DFT results

Within RPBE, δ-tungsten monocarbide is found to have a cell length a of 2.9339 Å and a cell length c of 2.8571 Å. Experimentally, WC (P-6m2) has a = 2.9, c = 2.8 Å (hexagonal).
Within DFT (LDA), the 8-formula-unit anatase TiO2 cell containing 4 In_Ti and 2 oxygen vacancies (V_O) (stress-free C2/m cell, most stable atomic arrangement found, axes from the ideal anatase unit cell (a ≤ b)) (remark: not checked against measurements; the anatase cell is partly reconstructed) is found to have an a-axis length of 3.571 Å, a unit-cell edge length b of 3.971 Å, a unit-cell dimension c of 10.623 Å, a cell volume per formula unit of 36.51 Å^3 and a greatest deviation of any interaxial angle from 90° of 13.6 degrees.
Pca2_1 HfO2:(La,Gd) with 6.25% La and 6.25% Gd on the cation sublattice and 3.12% charge-compensating V_O on the O sublattice (fully relaxed, single Hf28La2Gd2O62 SQS) was studied in DFT-PBEsol (remark: not checked against measurements), where its cell length a equals 5.237 Å, its cell parameter b equals 5.090 Å and its cell length c equals 5.132 Å.
wurtzite-structure AlN containing 16.7 at.% magnesium and 16.7 at.% hafnium relative to total cations ((0001) film, -3% biaxial strain, one Al32Mg8Hf8N48 SQS) was studied in DFT-r2SCAN (remark: not checked against measurements), where its cell length a equals 3.142 Å and its cell length c equals 5.184 Å.
Sn-doped rutile TiO2 (1 Sn replacing Ti in 8 formula units) (stress-free, space group C2/m, the ideal rutile cell's axes a ≤ b) was studied in DFT (LDA) (remark: not checked against measurements), where its a-axis length equals 4.577 Å, its unit-cell edge length b equals 4.577 Å, its unit-cell dimension c equals 2.953 Å and its cell volume per formula unit equals 30.93 Å^3.
Within DFT-r2SCAN, wz-Al0.75Sc0.25N with a cation-site B concentration of 8.33% ((0001) film, -1% biaxial strain, one Al32Sc12B4N48 SQS) (remark: not checked against measurements) is found to have a cell length a of 3.178 Å and a cell length c of 5.016 Å.
Within DFT-HSE06, wurtzite-structure ZnO containing 4.17 at.% lithium and 4.17 at.% indium relative to total cations (fully relaxed, single Zn44Li2In2O48 SQS) (remark: not checked against measurements) is found to have a cell length a of 3.260 Å and a cell length c of 5.223 Å.
Pca2₁ HfO2 with Mg on 6.25% and Ta on 12.5% of the cation sites (fully relaxed, single Hf26Ta4Mg2O64 SQS) was studied in DFT-r2SCAN (remark: not checked against measurements), where its cell length a equals 5.239 Å, its cell parameter b equals 5.003 Å and its cell length c equals 5.043 Å.